Computed values

Compound, System, Theory, Remark, Result
a-In2O3, "17 O atoms (those within 4 Å of the defect) at an O vacancy holding two H (charge 0; as two H on metals; the missing O was bonded to 3 In; nearest metals In at 2.2 Å, In at 2.3 Å, In at 2.4 Å, In at 3.2 Å and In at 3.2 Å)", r2SCAN meta-GGA, not checked against measurements; a learned potential made the glass, mean initial-state O 1s binding-energy shift (relative to the same atoms without the defect) 0.00 eV
a-GaZnO (Ga:Zn = 1:1), "13 O atoms (those within 4 Å of the defect) at an O vacancy (charge 0; the missing O was bonded to 1 Ga and 3 Zn; nearest metals Zn at 1.6 Å, Zn at 1.6 Å, Zn at 1.9 Å, Ga at 2.2 Å and Ga at 3.2 Å)", r2SCAN meta-GGA, not checked against measurements; a learned potential made the glass, mean initial-state O 1s binding-energy shift (relative to the same atoms without the defect) 0.01 eV
amorphous In-Ga-Zn-O (In:Ga:Zn = 4:2:3), "17 O atoms (those within 4 Å of the defect) at an O vacancy with one H 2.8 Å away (charge -1; as H on metal; the missing O was bonded to 3 In; the metals nearest to the vacant site are In at 1.9 Å, In at 2.0 Å, In at 2.5 Å, In at 3.1 Å and In at 3.2 Å)", r2SCAN meta-GGA, "not checked against measurements; a learned potential made the glass; metals trap two of the electrons, and in HSE06 such forms are almost never as stable as charge +1; without the cell's charged background, about 0.2 eV higher per unit of positive charge", mean initial-state O 1s binding-energy shift (relative to the same atoms without the defect) -0.09 eV
InGaZnO4 quenched into the amorphous state at 3 K ps⁻¹, "12 O atoms (those within 4 Å of the defect) at an O vacancy (charge +2; the missing O was bonded to 1 Ga and 2 Zn; nearest metals Zn at 2.2 Å, Ga at 2.7 Å, Zn at 2.8 Å, Zn at 3.0 Å and Ga at 3.5 Å)", r2SCAN meta-GGA, "not checked against measurements; a learned potential made the glass; includes a lasting rearrangement of the glass; without the cell's charged background, about 0.2 eV higher per unit of positive charge", mean initial-state O 1s binding-energy shift (relative to the same atoms without the defect) 0.20 eV
amorphous In-Ga-Zn-O (In:Ga:Zn = 1:4:1), "9 non-hydroxyl O atoms (those within 4 Å of the defect) at interstitial H (charge -1; as a hydroxyl; nearest metals In at 2.4 Å, Ga at 2.5 Å, Ga at 2.7 Å, In at 2.8 Å and In at 2.8 Å)", r2SCAN meta-GGA, "not checked against measurements; a learned potential made the glass; metals trap two of the electrons, and in HSE06 such forms are almost never as stable as charge +1; includes a lasting rearrangement of the glass; without the cell's charged background, about 0.2 eV higher per unit of positive charge", mean initial-state O 1s binding-energy shift (relative to the same atoms without the defect) -0.06 eV
amorphous In-Ga-Zn-O (In:Ga:Zn = 2:1:3), "90 O atoms, melt-quench model no. 4, without defects", r2SCAN meta-GGA, not checked against measurements; a learned potential made the glass, "mean initial-state O 1s binding-energy shift (of the 3 bonded to 2 Ga and 1 Zn, relative to the mean of all) 0.38 eV; mean initial-state O 1s binding-energy shift (of the 3 bonded to 2 In and 1 Ga, relative to the mean of all) -0.26 eV; mean initial-state O 1s binding-energy shift (of the 8 bonded to 2 In, 1 Ga and 1 Zn, relative to the mean of all) 0.14 eV; mean initial-state O 1s binding-energy shift (of the 5 bonded to 2 In and 1 Zn, relative to the mean of all) -0.31 eV; mean initial-state O 1s binding-energy shift (of the 15 bonded to 2 In and 2 Zn, relative to the mean of all) -0.01 eV; mean initial-state O 1s binding-energy shift (of the 7 bonded to 3 In and 1 Zn, relative to the mean of all) 0.08 eV"
amorphous In-Ga-Zn-O (In:Ga:Zn = 5:1:6), "10 non-hydroxyl O atoms (those within 4 Å of the defect) at interstitial H (charge -1; as a hydroxyl; nearest metals Ga at 2.4 Å, In at 2.5 Å, Ga at 2.5 Å, Zn at 2.6 Å and Zn at 2.6 Å)", r2SCAN meta-GGA, "not checked against measurements; a learned potential made the glass; it may ionize in a larger cell; metals trap two of the electrons, and in HSE06 such forms are almost never as stable as charge +1; includes a lasting rearrangement of the glass; without the cell's charged background, about 0.2 eV higher per unit of positive charge", mean initial-state O 1s binding-energy shift (relative to the same atoms without the defect) -0.06 eV
amorphous In-Ga-Zn-O (In:Ga:Zn = 3:1:2), "12 non-hydroxyl O atoms (those within 4 Å of the defect) at interstitial H (charge +1; as a hydroxyl; nearest metals In at 2.5 Å, Ga at 2.5 Å, In at 2.6 Å, In at 2.7 Å and Zn at 2.8 Å)", r2SCAN meta-GGA, "not checked against measurements; a learned potential made the glass; without the cell's charged background, about 0.2 eV higher per unit of positive charge", mean initial-state O 1s binding-energy shift (relative to the same atoms without the defect) 0.02 eV